DFT results

[transition-state theory on optB88-vdW//r²SCAN+rVV10 (no better than guessing on published processes)] Si(100)-(2×1), with one H on each dimer atom versus amorphous SiO2 with 4.1 OH per nm², initial uptake of SiHCl3 with no inhibitor, precursor at 10 Pa (remark: r2SCAN+rVV10 missed its lab check on sticking probabilities; first steps on ideal surfaces, not a film's selectivity; one patch of a glass that a learned potential made; the limits are for a further step that takes 1 s or no time; the slab has a lower form; this approach missed its lab check on selectivity): lower-limit uptake-rate ratio of hydrogen-passivated silicon to SiO₂ at 400 °C (log10 scale) = -7.8, lower-limit uptake-rate ratio of hydrogen-passivated silicon to SiO₂ at 500 °C (log10 scale) = -6.5, lower-limit uptake-rate ratio of hydrogen-passivated silicon to SiO₂ at 600 °C (log10 scale) = -5.5, log10 uptake rate ratio (H-terminated Si/SiO₂, 400 °C, upper bound) = -5.5, log10 uptake rate ratio (H-terminated Si/SiO₂, 500 °C, upper bound) = -4.5, log10 uptake rate ratio (H-terminated Si/SiO₂, 600 °C, upper bound) = -3.7